Calculated properties

compound & functional & remark & activation barrier from the separately adsorbed reactants [eV] \\
\hline
Langmuir–Hinshelwood step cyclo[C(O)CHCH₂CHCHCHCHCH](a) + O(a) → cyclo[C(O)CCH₂CHCHCHCHCH](a) + OH(a) over Rh(100) & r²SCAN+rVV10//rev-vdW-DF2 & the same calculation in rev-vdW-DF2 missed its lab check & 1.09 \\